Simulation summary

With r²SCAN, we obtain for As2Te3 (R-3c) a DOS within ~0.2 eV of E_F of 0.102 states/eV per atom.
Calculations on Ti5Ta (P6/mmm) with HSE yield a DOS within ~0.2 eV of E_F of 0.639 states/eV per atom.
Calculations on Ti4PAsSb2 (P2/m) with vdW-DF-C09 yield a DOS within ~0.2 eV of E_F of 0.654 states/eV per atom.
Calculations on Ti4PbSb (P-6m2) with MS2 yield a DOS within ~0.2 eV of E_F of 1.123 states/eV per atom.
Calculations on ZnIrSc2 (Fm-3m) with LDA yield a DOS within ~0.2 eV of E_F of 0.532 states/eV per atom and a mean Fermi velocity ⟨v_F⟩ of 5.223 10⁵ m/s.
With mBEEF, we obtain for Hf2Pd2SiGe3 (Amm2) a DOS within ~0.2 eV of E_F of 0.262 states/eV per atom.
With WC, we obtain for SnGaZnCu4Mn (P4/mmm) a DOS within ~0.2 eV of E_F of 0.316 states/eV per atom, a degree of spin polarisation around E_F of -22.68 % and a largest single-site spin moment (m_max) of 3.458 μB.
With GGA-PBEsol, we obtain for VNbBr6 (Fm-3m) a DOS within ~0.2 eV of E_F of 0.646 states/eV per atom, a degree of spin polarisation around E_F of -33.54 % and a largest single-site spin moment (m_max) of 2.274 μB.